At the r2SCAN meta-GGA level, the (100) surface of orthorhombic silver indium disulfide (#31) (6.2 Å film) shows an ionisation energy of 5.9 eV.
According to HISS, the (10-10) surface of La3ZnIn2 (P-3m1) (9.4 Å film) (remark: doubtful: it includes the strain energy of another functional's geometry) has a surface formation energy of 0.9 J m-2.